DFT results

We ran transition-state theory on ωB97M-V//r2SCAN+rVV10 on the reaction OH* + OctPO3H2 → C8H18O3P* + H2O (OctPO3H2 = octylphosphonic acid) on methylated a-SiO2 representing SiOCH, with surface densities of 2.8 nm⁻² for Si-CH3 and 1.4 nm⁻² for OH (at a gas pressure of 10 Pa, in a 2.90 nm² simulation cell) (remark: r2SCAN+rVV10 missed its lab check on sticking probabilities; one patch of a glass that a learned potential made; the slab may have a lower form) and found that its Arrhenius activation energy referenced to the adsorbed state at 250 °C is 0.76 eV, its log10 k_fwd (k_fwd in s⁻¹, adsorbed reactant) at 250 °C is 4.3, its log kb (base 10, backward reaction, s⁻¹) at 250 °C is 8.0 and its log10 of the reaction probability at 250 °C is -2.8.